Computed values

Crystal, Space group, System, Method, Remark, Result
C1 Ta1, Fm-3m, "isolated [110] nanowire with a diameter of 1.27 nm, made, wire stoichiometry Ta18C18, 36 atoms in the 1D unit cell", PBEsol on rescaled r²SCAN geometries, "functionals differ widely on its moments; its moments gain little, and may vanish with more k-points", maximum atomic magnetic moment 0.00 μB
Ir, Fm-3m, "cleavage through a sheet of Fe on Ir sites in the (111) plane, 3.91 Fe per nm² or 1 per 4 primitive cells of the plane, neutral cell, cut between atomic planes 2.22 Å apart", r2SCAN, -, maximum atomic moment m_max at a rigid cleavage opening of 0.25 Å 3.43 μB; maximum atomic moment m_max at a rigid cleavage opening of 0.45 Å 3.45 μB; maximum atomic moment m_max at a rigid cleavage opening of 0.65 Å 3.46 μB; maximum atomic moment m_max at a rigid cleavage opening of 0.9 Å 3.45 μB; maximum atomic moment m_max at a rigid cleavage opening of 1.4 Å 3.42 μB; maximum atomic moment m_max at a rigid cleavage opening of 2.2 Å 3.39 μB
O1 Sr1, Fm-3m, "(211) cleavage, cleavage across an interplanar gap of 1.05 Å, exposing Sr and O atoms on each side", r2SCAN, -, "maximum atomic moment m_max at a rigid cleavage opening of 3.6 Å 0.14 μB; largest local moment μ_max in the unrelaxed, widely separated halves 0.38 μB"
N1 Ta1, Fm-3m, "(110) cleavage, cleavage across an interplanar gap of 1.55 Å, exposing Ta and N atoms on each side", r2SCAN, "in r2SCAN the structure is unstable, or nearly so, even before it's strained; r2SCAN probably overstates the clean faces' magnetism", "maximum atomic moment m_max at a rigid cleavage opening of 3.6 Å 0.34 μB; largest local moment μ_max in the unrelaxed, widely separated halves 0.39 μB"
Al2 Sc1, Fd-3m, "isolated [110] nanowire with a diameter of 0.8 nm, made, wire stoichiometry Al10Sc5, 15 atoms in the 1D unit cell", r2SCAN, "magnetic here, unlike the bulk, perhaps spuriously", maximum atomic magnetic moment 0.49 μB; minimum local magnetic moment (negative if antiparallel to the largest) -0.01 μB; Σμ_i over all atoms in the 15-atom cell 1.68 μB
N1 W2, I41/amd, "isolated [001] nanowire with a diameter of 0.48 nm, made, wire stoichiometry W8N4, 12 atoms in the 1D unit cell", PBEsol on rescaled r²SCAN geometries, functionals differ widely on its moments, maximum atomic magnetic moment 0.12 μB; minimum local magnetic moment (negative if antiparallel to the largest) -0.12 μB; Σμ_i over all atoms in the 12-atom cell 0.00 μB
N1 Ta2, P-3m1, "unsupported (10-10) film with a thickness of 1.78 nm, made, 20-atomic-layer slab with two Ta-terminated surfaces, each cleaved 0.89 Å above the underlying Ta layer", PBEsol on rescaled r²SCAN geometries, functionals differ widely on its moments, maximum atomic magnetic moment 0.00 μB
Co, P63/mmc, "unsupported (0001) film with a thickness of 1.19 nm, made, slab of 6 atomic layers, ordered N adlayer (9.6 atoms/nm²) on the top surface", PBEsol, -, maximum atomic magnetic moment 1.70 μB; minimum local magnetic moment (negative if antiparallel to the largest) -0.04 μB; Σμ_i over all atoms in the 13-atom cell 17.43 μB
NbSi2, P6222, "free-standing 0.59 nm diameter [2-1-10] nanowire, 9 atoms per repeat, as Nb3Si6", RPBE on rescaled r²SCAN geometries, partly reconstructed from the ideal cut; functionals differ widely on its moments, maximum atomic magnetic moment 0.00 μB
Mo1 P1, P-6m2, "unsupported (11-20) film with a thickness of 0.65 nm, made, slab of 4 atomic layers, ordered N adlayer (5.6 atoms/nm²) on the top surface", PBEsol on rescaled r²SCAN geometries, functionals differ widely on its moments, maximum atomic magnetic moment 0.11 μB; minimum local magnetic moment (negative if antiparallel to the largest) -0.01 μB; Σμ_i over all atoms in the 9-atom cell 0.14 μB
PbS, Fm-3m, "cleavage on the (111) plane, cut between atomic planes 1.73 Å apart, with Pb outermost on one side and S on the other", r2SCAN, may depend on the slab's thickness, "largest local moment μ_max in the unrelaxed, widely separated halves 0.22 μB"